formula	symmetry	functional	remark	magnetic moment [μ_B/atom]
CoMnFeRuO6	R3, no. 146	r²SCAN+U	-	0.0
NiMnFeF6	P312	DFT (PBE)	-	0.8
UMnPO	P4/nmm	r²SCAN+rVV10	-	0.0
potassium antimonide (KSb)	P3121, no. 152	HSEsol	-	0.0
Ni7In2Si8O26	P1, no. 1	DFT (r2SCAN)	the magnetic order is undecided	0.1
Fe3Cr7O16	P1	hybrid DFT (HSE06)	-	0.5
chromium(VI) oxide (CrO3)	P-1, no. 2	r²SCAN+U+rVV10	-	0.0
LiAgFe2Te4	Pm	DFT (r2SCAN)	-	0.0